Within r²SCAN, CaY2Al (No. 123) is found to have a field gradient Vzz (Ca) of -1.53 ×10²¹ V/m², a field gradient's asymmetry (Ca) of 0.00, a quadrupole coupling size (Ca) of 1.50 MHz, a highest NQR line (Ca) of 0.322 MHz, a field gradient Vzz (Y) of -2.35 ×10²¹ V/m² and a field gradient's asymmetry (Y) of 0.00. CsOCN (Ima2) was studied in r²SCAN, where its field gradient Vzz (Cs) equals -3.70 ×10²¹ V/m², its field gradient's asymmetry (Cs) equals 0.90, its quadrupole coupling size (Cs) equals 0.307 MHz, its highest NQR line (Cs) equals 0.060 MHz, its field gradient Vzz (C) equals -2.96 ×10²¹ V/m² and its field gradient's asymmetry (C) equals 0.03. Zr2Si2SeS (P4mm) was studied in r²SCAN, where its field gradient Vzz (Si) equals -4.90 ×10²¹ V/m², its field gradient's asymmetry (Si) equals 0.03, its field gradient Vzz (Se) equals -1.04 ×10²¹ V/m², its field gradient's asymmetry (Se) equals 0.00, its field gradient Vzz (S) equals -2.70 ×10²¹ V/m² and its field gradient's asymmetry (S) equals 0.00. YMg16Al12 (No. 217) was studied in r²SCAN, where its field gradient Vzz (Y) equals 0.00 ×10²¹ V/m², its field gradient Vzz (Al) equals -1.09 ×10²¹ V/m², its field gradient's asymmetry (Al) equals 0.12, its quadrupole coupling size (Al) equals 3.85 MHz and its highest NQR line (Al) equals 1.15 MHz. Mg5Rh6Te (No. 65) was studied in r²SCAN, where its field gradient Vzz (Te) equals -3.45 ×10²¹ V/m² and its field gradient's asymmetry (Te) equals 0.04. CuNiAlF6 (No. 163) was studied in r²SCAN+U, where its field gradient Vzz (Cu) equals -0.125 ×10²¹ V/m², its field gradient's asymmetry (Cu) equals 0.00, its quadrupole coupling size (Cu) equals 0.666 MHz, its highest NQR line (Cu) equals 0.333 MHz, its field gradient Vzz (Ni) equals 0.52 ×10²¹ V/m² and its field gradient's asymmetry (Ni) equals 0.00. Within r²SCAN+rVV10, CsKCdI4 (No. 11) is found to have a field gradient Vzz (Cs) of -3.08 ×10²¹ V/m², a field gradient's asymmetry (Cs) of 0.55, a quadrupole coupling size (Cs) of 0.256 MHz, a highest NQR line (Cs) of 0.053 MHz, a field gradient Vzz (K) of -0.80 ×10²¹ V/m² and a field gradient's asymmetry (K) of 0.62. Within r²SCAN, CaYAgSe3 (No. 12) is found to have a field gradient Vzz (Ag) of -5.02 ×10²¹ V/m², a field gradient's asymmetry (Ag) of 0.33, a field gradient Vzz (Ca) of 0.99 ×10²¹ V/m², a field gradient's asymmetry (Ca) of 0.94, a quadrupole coupling size (Ca) of 0.977 MHz and a highest NQR line (Ca) of 0.190 MHz. Within r²SCAN+rVV10, SrGdAuTe3 (No. 63) is found to have a field gradient Vzz (Sr) of -2.05 ×10²¹ V/m², a field gradient's asymmetry (Sr) of 0.08, a quadrupole coupling size (Sr) of 15.1 MHz, a highest NQR line (Sr) of 2.51 MHz, a field gradient Vzz (Gd) of -4.31 ×10²¹ V/m² and a field gradient's asymmetry (Gd) of 0.93. Within r²SCAN+U, CaMn2(P2O7)2 (No. 1) is found to have a field gradient Vzz (Ca) of -1.07 ×10²¹ V/m², a field gradient's asymmetry (Ca) of 0.05, a quadrupole coupling size (Ca) of 1.06 MHz and a highest NQR line (Ca) of 0.227 MHz. Within r²SCAN+U, Sr2NiCmO6 (No. 225) is found to have a field gradient Vzz (Sr) of 0.00 ×10²¹ V/m², a field gradient Vzz (Ni) of 0.00 ×10²¹ V/m², a field gradient Vzz (Cm) of 0.00 ×10²¹ V/m², a field gradient Vzz (O) of 9.66 ×10²¹ V/m², a field gradient's asymmetry (O) of 0.00 and a quadrupole coupling size (O) of 5.98 MHz. Within r²SCAN, hollandite KIr4O8 (No. 12) is found to have a field gradient Vzz (K) of 7.68 ×10²¹ V/m², a field gradient's asymmetry (K) of 0.20, a quadrupole coupling size (K) of 11.2 MHz and a highest NQR line (K) of 5.63 MHz.